Formula & Symmetry & System & Functional & Remark & Result \\
\hline
bare W(110) surface & - & Zn atom (bonded to 2 C, and to 4 W of the surface) of intact adsorbed ZnEt2, coverage 0.88 × 10¹⁴ cm⁻² & r2SCAN ΔSCF on r2SCAN+rVV10 geometries & not checked against measurements; at best metastable, as a reacted form is lower & work-function-corrected Zn 2p3/2 core-level shift relative to Zn bonded to 2 C in gaseous ZnEt2 (adsorbate-free surface Φ added) -2.36 eV; initial-state part of the Zn 2p3/2 shift (relative to Zn bonded to 2 C in gaseous ZnEt2, after adding the adsorbate-free surface's work function) 1.02 eV; final-state (screening) part of the Zn 2p3/2 shift (relative to Zn bonded to 2 C in gaseous ZnEt2, after adding the adsorbate-free surface's work function) -3.38 eV \\
AlH(CH3) adsorbed on Al-terminated RuAl(100) precovered with 1.9 tmm per nm² & - & 1.07 nm² cell, tmm: trimethylenemethane & r2SCAN+rVV10//rev-vdW-DF2 & the same calculation in rev-vdW-DF2 missed its lab check on clean surfaces & E$_{f}$ relative to Al(s) and CH$_{4}$(g) 0.01 eV; ΔE$_{ads}$ relative to the clean surface (positive = weaker adsorption) -0.21 eV \\
silicon dangling bond with two Si neighbors and one O neighbor, near the interface between Si(001) and Al$_{2}$O$_{3}$ & - & 0.6 Å into the Si from interface 1, the upper (001) face of Si against Al2O3, total charge +1, reaction: Si-H → bare Si + H in a nearby bond & HISS & one path at one site in one model; the same calculation in HSE06 missed its lab check & ΔE$_{TS}$ vs. neutral passivated site and a hole at the Si valence band maximum 2.23 eV; energy of the final state relative to the neutral passivated site alone and a hole at the valence-band edge of Si 1.39 eV \\
Al$_{3}$InP$_{4}$ & P-43m, #215 & boron interstitial (B$_\text{i}$), alloy with an ordered atomic arrangement & DFT-r2SCAN & - & d$_{NN}$(B–P) at q = +3 2.08 angstrom; d$_{NN}$(B–P) at q = +2 1.99 angstrom; d$_{NN}$(B–P) at q = +1 1.89 angstrom; d$_{NN}$(B–P) at q = 0 1.89 angstrom; d$_{NN}$(B–P) at q = -1 1.94 angstrom \\
GaN & - & silicon–magnesium defect pair (Si$_\text{Ga}$–Mg$_\text{Ga}$), charge 0, C1 symmetry, local vibrational mode: the 8th highest of 9, in a phonon gap & DFT-r2SCAN & its lab check passed, but had no case like this & harmonic wavenumber ν̃ 400 1/cm; harmonic vibrational frequency with silicon-30 substituted for the defect's silicon-28 atom 395 1/cm \\
thermal ALD of Ir on Ir(211) using Ir(hfac)(CO)$_{2}$ followed by HCOOH & - & doses: 10 Pa for 2 s then 100 Pa for 10 s, with 5 s purges, hfac: hexafluoroacetylacetonate & a mean-field microkinetic model on optB88-vdW//rev-vdW-DF2 (worse than guessing on published processes) & this model missed its lab check; every site acts as a step edge in the model; the precursor already loosens a ligand as it lands; the model has no sink for the precursor's carbon, so any that stays limits growth; no sign that the precursor is stable & T$_{max}$ of the ALD window (temperature scan from 50 to 400 °C) 400 °C \\
h-BN & P6$_{3}$/mmc, #194 & nitrogen–aluminum defect pair (N$_\text{B}$–Al$_\text{B}$), at the measured lattice, charge +1, spin 1/2, about C1 symmetry, nucleus: B with 3 N at 1.43 to 1.47 Å, 2.48 Å from the atom with the most spin & r2SCAN on HSE06 geometries & in a test radical the isotropic part was over 25% off the all-electron value & isotropic hyperfine parameter a for ¹¹B -2.88 MHz; b(¹¹B) (A∥ = a + 2b) -0.74 MHz \\
HfO$_{4}$Si & I4$_{1}$/amd, #141 & substitutional lanthanum impurity at the hafnium site (La$_\text{Hf}$), spin-polarized, total moment 2 μB at charge state +1 and 1 μB at charge state 0 & DD-r2SCAN & such values missed their lab check & photon energy of vertical emission on electron capture at charge +1, if radiative 5.80 eV; vertical absorption energy for exciting an electron from the defect at charge 0 to the conduction band 8.54 eV; vertical photoionisation energy for hole release from charge state +1 2.79 eV \\
reactant complex of the gas-phase protolysis Ru(Me-amd)2(CO)2 + CH3OH → Ru(Me-amd)(CH3O)(CO)2 + HMe-amd & - & singlet; HMe-amd: N,N'-dimethylacetamidine, Me-amd: N,N'-dimethylacetamidinate & ωB97X-D3(BJ) & - & d(Ru–N) for the bond broken by the reaction 2.09 angstrom; Ru-N MBO (bond broken on reaction) 0.92; d(H–O) for the bond broken by the reaction 0.98 angstrom; H-O MBO (bond broken on reaction) 0.91; d(Ru–O) for the bond formed by the reaction 4.16 angstrom; Ru-O MBO (bond formed on reaction) 0.00 \\
gas-phase reaction LaCp2Me → LaCp2 + Me & - & - & a collision-limit estimate on PBE0-D3(BJ) & not checked against measurements & upper limit of log10 k∞ (k∞ in s⁻¹) at 200 °C -10.1; upper limit of log10 k∞ (k∞ in s⁻¹) at 300 °C -5.3; upper limit of log10 k∞ (k∞ in s⁻¹) at 400 °C -1.9 \\
HfO2/SiO2 on Si0.75Ge0.25(001) strained to Si & - & Si atom (bonded to 2 H at 1.48 to 1.49 Å, 1 O at 1.64 Å and 1 Ge at 2.38 Å; bonded to the added H; 0.2 Å into the amorphous SiO2 from the Si0.75Ge0.25/SiO2 interface at the channel's lower face) at interstitial H (charge 0; spin moment 1 μB; 1.4 Å into the amorphous SiO2 from the Si0.75Ge0.25/SiO2 interface at the channel's lower face) in a stack & DFT-HSE06 & one small model of the interface; the alloy is an ordered stand-in & Si IAO charge (ground state) 0.78 e \\
InN & P6$_{3}$mc, #186 & Na_i at the (10-10) IDB*, in the q = +1 charge state & DFT-r2SCAN & - & sodium Bader net charge at the most energetically favourable site within the fault 0.81 e; shortest interatomic distance from Na at its lowest-energy position in the fault 2.337 angstrom; Bader charge on Na in the bulk-like region far from the fault 0.80 e; Na nearest-neighbour distance far from the fault plane 2.278 angstrom \\